Calculated properties

Task: estimate the SevenNet-0 (machine-learned potential) result for BaMgIn3 (I-4m2) (+1.5% [100] uniaxial strain).
Answer: total energy per atom referenced to zero strain 0.706 meV/atom and uniaxial stress (+ tensile, − compressive) 0.459 GPa

Task: estimate the r²SCAN result for Zn4P6N12S (I-43m) (-1.5% [111] uniaxial strain).
Answer: total energy per atom referenced to zero strain 2.247 meV/atom and uniaxial stress (+ tensile, − compressive) -3.827 GPa

Q: What does r²SCAN give for Ag3Zn6Ga2BO12 (I222) (+1.5% equibiaxial strain in (010))?
A: The total energy per atom referenced to zero strain is 1.792 meV/atom and the average in-plane stress (σxx + σyy)/2 (tensile > 0) is 1.617 GPa.

Q: What does LDA give for CaSbO3 (R-3) (applied [11-20]–[0001] shear of +4.5%)?
A: The total energy per atom referenced to zero strain is 4.661 meV/atom and the σ_shear is 2.461 GPa.

Task: estimate the LDA result for β-InSe (-1% [0001] uniaxial strain).
Answer: total energy per atom referenced to zero strain 0.410 meV/atom and uniaxial stress (+ tensile, − compressive) -0.470 GPa

Q: What does PET-MAD-S 1.6 (machine-learned potential) give for Ca2TiRh3 (R-3m) (ε_biax = +3.6% in the (11-20) plane, all other strains zero)?
A: The total energy per atom referenced to zero strain is 35.52 meV/atom and the average in-plane stress (σxx + σyy)/2 (tensile > 0) is 8.054 GPa.

Q: What does MACE-MPA-0 (machine-learned potential) give for Ta7Ni (Im-3m) (+2.25% equibiaxial strain in (110))?
A: The total energy per atom referenced to zero strain is 12.44 meV/atom and the average in-plane stress (σxx + σyy)/2 (tensile > 0) is 4.937 GPa.

Task: estimate the GGA-PBEsol result for CsCl-type CoSi (-1.5% equibiaxial strain in (001)) (remark: doubtful).
Answer: total energy per atom referenced to zero strain -3.874 meV/atom

Task: estimate the GGA-PBEsol result for alpha-AgGaO2 (R-3m) (-0.8% uniaxial strain along [0001]).
Answer: total energy per atom referenced to zero strain 1.061 meV/atom and uniaxial stress (+ tensile, − compressive) -3.228 GPa

Q: What does MS-B86bl give for ZrSnSi2O8 (I-4) (-1.5% equibiaxial strain in (001))?
A: The total energy per atom referenced to zero strain is 6.850 meV/atom and the average in-plane stress (σxx + σyy)/2 (tensile > 0) is -6.927 GPa.

Task: estimate the SevenNet-0 (machine-learned potential) result for Ni (Fm-3m) (+1% equibiaxial strain in (110)).
Answer: total energy per atom referenced to zero strain 2.520 meV/atom and average in-plane stress (σxx + σyy)/2 (tensile > 0) 3.727 GPa

Q: What does AM05 give for wolframite-type InTaO4 (applied [100]–[010] shear of +0.75%)?
A: The total energy per atom referenced to zero strain is 0.149 meV/atom and the σ_shear is 0.515 GPa.

Task: estimate the MACE-MPA-0 (machine-learned potential) result for Cs2Te3 (Cmc21) (-2% uniaxial strain along [100]) (remark: doubtful: it relaxed to a cell whose proportions differ from the given one's by over 8%).
Answer: total energy per atom referenced to zero strain 0.683 meV/atom and uniaxial stress (+ tensile, − compressive) -0.211 GPa

Task: estimate the MACE-MPA-0 (machine-learned potential) result for CrRhPd6 (P4/mmm) (-1% equibiaxial strain in (110)).
Answer: total energy per atom referenced to zero strain 1.659 meV/atom and average in-plane stress (σxx + σyy)/2 (tensile > 0) -1.810 GPa

Q: What does GFN1-xTB (tight binding) give for Sn6Ge5Si (P3m1) (ε_biax = -2.4% in the (0001) plane, all other strains zero)?
A: The total energy per atom referenced to zero strain is 12.92 meV/atom and the average in-plane stress (σxx + σyy)/2 (tensile > 0) is -3.237 GPa.

Task: estimate the SevenNet-0 (machine-learned potential) result for CuSbAs2 (I-42d) (+1.5% equibiaxial strain in (001)).
Answer: total energy per atom referenced to zero strain 0.432 meV/atom and average in-plane stress (σxx + σyy)/2 (tensile > 0) 0.215 GPa

Task: estimate the PET-MAD-S 1.6 (machine-learned potential) result for SrCaMg4O6 (C2/m) (+0.5% biaxial strain in the (001) plane).
Answer: total energy per atom referenced to zero strain 0.513 meV/atom and average in-plane stress (σxx + σyy)/2 (tensile > 0) 1.392 GPa

Q: What does GGA-PBEsol give for monoclinic Ba2BiTaO6 (+1% [100] uniaxial strain)?
A: The total energy per atom referenced to zero strain is 0.716 meV/atom and the uniaxial stress (+ tensile, − compressive) is 1.620 GPa.

Q: What does SevenNet-0 (machine-learned potential) give for CoPd5 (P-6m2) (+0.8% equibiaxial strain in (0001))?
A: The total energy per atom referenced to zero strain is 1.687 meV/atom and the average in-plane stress (σxx + σyy)/2 (tensile > 0) is 2.204 GPa.

Task: estimate the rVV10 result for B3N2As (R32) (-1.5% biaxial strain in the (0001) plane).
Answer: total energy per atom referenced to zero strain 6.956 meV/atom and average in-plane stress (σxx + σyy)/2 (tensile > 0) -5.710 GPa

Q: What does PET-OMat-S (machine-learned potential) give for FeNi2Te4 (C2/m) (-1% equibiaxial strain in (100))?
A: The total energy per atom referenced to zero strain is 1.622 meV/atom and the average in-plane stress (σxx + σyy)/2 (tensile > 0) is -1.309 GPa.

Task: estimate the EAM (force field) result for Ag8Ni (I4/mmm) (-1.5% biaxial strain in the (001) plane).
Answer: total energy per atom referenced to zero strain 2.345 meV/atom and average in-plane stress (σxx + σyy)/2 (tensile > 0) -1.569 GPa

Task: estimate the GGA-PBEsol result for InAl4N2P3 (R3m) (+1% equibiaxial strain in (0001)).
Answer: total energy per atom referenced to zero strain 2.116 meV/atom and average in-plane stress (σxx + σyy)/2 (tensile > 0) 1.991 GPa

Task: estimate the GGA-PBEsol result for wolframite-type GaTaO4 (P2/c) (-1% biaxial strain in the (010) plane).
Answer: total energy per atom referenced to zero strain 2.389 meV/atom and average in-plane stress (σxx + σyy)/2 (tensile > 0) -3.624 GPa